DFT results

DFT (r2SCAN) gives the (112̄0) surface of H₃NiSr (P6₃/mmc, No. 194) (spin-paired calculation) an electron work function of 2.82 eV. DFT (r2SCAN) predicts that the (112̄0) surface of Al₂MnNi₄Si (R3̄m, No. 166) has an electron work function of 4.75 eV. DFT (r2SCAN) predicts that the (112̄1) surface of BaPt₃Zn₂ (P6/mmm, No. 191) has an electron work function of 3.67 eV. DFT (r2SCAN) gives the (112) surface of GeNi₃ (I4/mmm, No. 139) (spin-paired calculation) an electron work function of 4.92 eV. DFT (r2SCAN) predicts that the (101̄2) surface of CrNiSb₂ (P3̄m1, No. 164) has an electron work function of 4.74 eV. DFT (r2SCAN) gives the (224̄3) surface of C40 Si₂Ta (P6₄22, No. 181) an electron work function of 4.47 eV. As measured, Si2Ta (P6222) has a work function of 4.71 eV (298 K). DFT (PBEsol) gives the (112) surface of PaSn₄ (I4/m, No. 87) an electron work function of 4.18 eV. DFT (r2SCAN) gives the (331) surface of IrSi2 (Fm-3m) an electron work function of 4.94 eV. DFT (r2SCAN) predicts that the (121) surface of B₄NiV₄ (Immm, No. 71) has an electron work function of 4.59 eV. DFT (PBEsol) predicts that the (210) surface of Ba₂HfNbO₆ (Fm3̄m, No. 225) has an electron work function of 1.81 eV. DFT (r2SCAN) predicts that the (110) surface of BeCo₂S₄ (Fd3̄m, No. 227) (spin-paired calculation) has an electron work function of 5.39 eV. DFT (r2SCAN) predicts that the (100) surface of tetragonal Ta (P4₂/mnm, No. 136) has an electron work function of 3.92 eV. When Ta (Im-3m) is measured, the work function is 4.1 eV (single crystal, (100) face, recommended from several methods). r2SCAN+rVV10 predicts that the (123̄2) surface of ordered SnSb₀.₅As₁.₅ (P3̄m1, No. 164) has an electron work function of 4.43 eV. DFT (PBEsol) predicts that the (201) surface of AlNb₆Sb (Pm3̄, No. 200) has an electron work function of 4.09 eV. DFT (r2SCAN) predicts that the (211) surface of ordered Nb₃Sn₀.₂₅Ge₀.₇₅ (Fm3̄, No. 202) has an electron work function of 3.84 eV. DFT (r2SCAN) gives the (101̄0) surface of C₂ReTi (P6₃/mmc, No. 194) an electron work function of 4.56 eV. DFT (r2SCAN) predicts that the (011) surface of Sc₄SiTe₃ (P2/c, No. 13) has an electron work function of 3.39 eV. DFT (r2SCAN) predicts that the (213) surface of AgMgPd₂ (I4/mmm, No. 139) has an electron work function of 4.26 eV. DFT (r2SCAN) predicts that the (101) surface of CrLiN₂ (I4̄2d, No. 122) has an electron work function of 3.73 eV. r2SCAN+rVV10 gives the (101̄0) surface of PdPt₂Te₃ (P6₃/mmc, No. 194) an electron work function of 4.85 eV. DFT (r2SCAN) gives the (101̄7) surface of KS₂Zr (R3̄m, No. 166) an electron work function of 2.00 eV. DFT (PBEsol) gives the (001) surface of Al₂Pd₂Sr (I4/mmm, No. 139) an electron work function of 2.37 eV. DFT (r2SCAN) gives the (001) surface of Ba3Au4Al4 (Immm) an electron work function of 2.07 eV. DFT (r2SCAN) predicts that the (100) surface of AgZn₃ (Pmmn, No. 59) has an electron work function of 4.30 eV.